Computed values

EAM (force field) gives PdTi$_5$ (P4/mmm, #123) (+1.6% uniaxial strain along [001], other dimensions held) an energy relative to the unstrained cell of 1.733 meV/atom and a uniaxial stress, positive in tension of 1.935 GPa.
HSE06+D3 predicts that Bi$_3$SbS$_2$Te$_4$ (R3m, #160) (-3.6% biaxial strain in the (0001) plane, other dimensions held) (remark: doubtful: two programs disagree under rev-vdW-DF2) has an energy relative to the unstrained cell of 26.96 meV/atom.
r²SCAN predicts that C15 Cr$_2$Ti (+2.4% uniaxial strain along [111]) has an energy relative to the unstrained cell of 5.153 meV/atom and a uniaxial stress, positive in tension of 5.405 GPa.
PET-OMat-S+D3(BJ) (machine-learned potential) gives MoSrS$_4$ (I4$_1$/amd, #141) (+1.5% biaxial strain in the (001) plane) an energy relative to the unstrained cell of 2.251 meV/atom and a mean in-plane stress, positive in tension of 0.815 GPa.
PET-OMat-S (machine-learned potential) predicts that Co$_3$V (P6$_3$/mmc, #194) (+3% biaxial strain in the (0001) plane, other dimensions held) has an energy relative to the unstrained cell of 28.35 meV/atom and a mean in-plane stress, positive in tension of 12.90 GPa.
MEAM (force field) gives Pd$_4$Mo (I4/m, #87) (+1% biaxial strain in the (001) plane) an energy relative to the unstrained cell of 1.490 meV/atom and a mean in-plane stress, positive in tension of 1.544 GPa.
HSE06 gives Nb2V3Mo (R-3m) (-3% biaxial strain in the (0001) plane, other dimensions held) an energy relative to the unstrained cell of 45.62 meV/atom and a mean in-plane stress, positive in tension of -16.92 GPa.
r²SCAN predicts that Al$_4$ScN$_5$ (Immm, #71) (-3.6% biaxial strain in the (001) plane) (remark: doubtful: two programs disagree under PBEsol) has an energy relative to the unstrained cell of 49.81 meV/atom.
MEAM (force field) predicts that B2 MnNi (+0.5% biaxial strain in the (001) plane) has an energy relative to the unstrained cell of -0.487 meV/atom and a mean in-plane stress, positive in tension of -1.176 GPa.
PET-MAD-S 1.6 (machine-learned potential) predicts that ScYCs$_2$Se$_4$ (P$\bar{3}$m1, #164) (+1.2% biaxial strain in the (11-20) plane) has an energy relative to the unstrained cell of 2.456 meV/atom and a mean in-plane stress, positive in tension of 1.118 GPa.
r²SCAN gives In$_5$N$_2$As$_2$Sb (R3m, #160) (-1% uniaxial strain along [0001]) an energy relative to the unstrained cell of 0.961 meV/atom and a uniaxial stress, positive in tension of -1.222 GPa.
PET-OMat-S (machine-learned potential) gives Hf4AuGeC2 (P-6m2) (-3% biaxial strain in the (0001) plane) an energy relative to the unstrained cell of 25.12 meV/atom and a mean in-plane stress, positive in tension of -8.404 GPa.
EAM (force field) gives AgNiPd$_6$ (P4/mmm, #123) (+0.5% uniaxial strain along [001]) an energy relative to the unstrained cell of 0.088 meV/atom and a uniaxial stress, positive in tension of 0.388 GPa.
PET-MAD-S 1.6 (machine-learned potential) gives Ni$_2$Se$_3$ (R$\bar{3}$, #148) (-1% biaxial strain in the (0001) plane) an energy relative to the unstrained cell of 1.594 meV/atom and a mean in-plane stress, positive in tension of -1.458 GPa.
rev-vdW-DF2 predicts that Sn$_3$TiS$_8$ (P3m1, #156) (+1% uniaxial strain along [1-100]) has an energy relative to the unstrained cell of 0.736 meV/atom and a uniaxial stress, positive in tension of 1.135 GPa.
PBEsol gives NaLa2TaO6 (P21/c) (+3% shear strain between [010] and [001]) an energy relative to the unstrained cell of 2.474 meV/atom and a shear stress of 1.925 GPa.
PBEsol predicts that In4Al3Sb2As5 (R3m) (-2.4% biaxial strain in the (10-10) plane, other dimensions held) has an energy relative to the unstrained cell of 13.81 meV/atom and a mean in-plane stress, positive in tension of -3.527 GPa.
PET-OMAD-S (machine-learned potential) predicts that Al$_2$TeO$_6$ (P$\bar{3}$1m, #162) (+3% biaxial strain in the (11-20) plane, other dimensions held) has an energy relative to the unstrained cell of 26.07 meV/atom and a mean in-plane stress, positive in tension of 13.45 GPa.
PET-MAD-S 1.6 (machine-learned potential) gives Ba2Sr4N3H3 (C2/m) (+1% biaxial strain in the (010) plane) an energy relative to the unstrained cell of 0.955 meV/atom and a mean in-plane stress, positive in tension of 0.725 GPa.
r²SCAN gives HfAg$_3$F$_7$ (Cm, #8) (-1.2% uniaxial strain along [100]) an energy relative to the unstrained cell of 0.273 meV/atom and a uniaxial stress, positive in tension of -0.440 GPa.
SevenNet-l3i5 (machine-learned potential) predicts that Au$_2$Ag$_5$ (I4/mmm, #139) (+2% biaxial strain in the (100) plane, other dimensions held) has an energy relative to the unstrained cell of 9.593 meV/atom and a mean in-plane stress, positive in tension of 4.017 GPa.
PBEsol gives SnGe2SiSe8 (P-4) (+1% biaxial strain in the (100) plane) an energy relative to the unstrained cell of 0.716 meV/atom and a mean in-plane stress, positive in tension of 0.449 GPa.
MEAM (force field) predicts that AlPt$_2$ (Pmma, #51) (-3% biaxial strain in the (100) plane) has an energy relative to the unstrained cell of 28.59 meV/atom and a mean in-plane stress, positive in tension of -10.43 GPa.
MACE-MPA-0 (machine-learned potential) gives Co5Ir (P4/mmm) (-1% biaxial strain in the (001) plane) an energy relative to the unstrained cell of 2.086 meV/atom and a mean in-plane stress, positive in tension of -2.996 GPa.
WC gives vacancy-ordered double perovskite cesium hexachloroplatinate (Fm$\bar{3}$m, #225) (-0.8% uniaxial strain along [110]) an energy relative to the unstrained cell of 0.127 meV/atom and a uniaxial stress, positive in tension of -0.188 GPa.
PET-OMat-S (machine-learned potential) predicts that Ni$_2$GeSi (P4/nmm, #129) (+3% biaxial strain in the (001) plane, other dimensions held) has an energy relative to the unstrained cell of 19.64 meV/atom and a mean in-plane stress, positive in tension of 7.775 GPa.
PET-MAD-S 1.6 (machine-learned potential) gives Mg$_4$Hg$_3$CdS$_2$Se$_6$ (Cm, #8) (+2% uniaxial strain along [010], other dimensions held) an energy relative to the unstrained cell of 2.344 meV/atom and a uniaxial stress, positive in tension of 1.383 GPa.
MACE-MPA-0 (machine-learned potential) gives PdNi$_2$Co (P4/mmm, #123) (+1% biaxial strain in the (001) plane) an energy relative to the unstrained cell of 1.783 meV/atom and a mean in-plane stress, positive in tension of 2.250 GPa.
PET-OMat-S (machine-learned potential) gives Cd$_5$TiSc$_4$ (P4/mmm, #123) (-0.5% biaxial strain in the (110) plane) an energy relative to the unstrained cell of 0.517 meV/atom and a mean in-plane stress, positive in tension of -0.768 GPa.
rev-vdW-DF2 predicts that ZrTe$_5$ (zirconium pentatelluride) (Cmcm, #63) (+0.75% shear strain between [001] and [010]) has an energy relative to the unstrained cell of 0.010 meV/atom and a shear stress of 0.012 GPa.
r²SCAN gives Cs3Tl2GaO6 (C2/m) (+0.75% biaxial strain in the (010) plane) an energy relative to the unstrained cell of 0.632 meV/atom and a mean in-plane stress, positive in tension of 0.929 GPa.
EAM (force field) predicts that Fe9CoPt2 (C2/m) (+4.5% biaxial strain in the (001) plane) has an energy relative to the unstrained cell of 46.82 meV/atom and a mean in-plane stress, positive in tension of 12.81 GPa.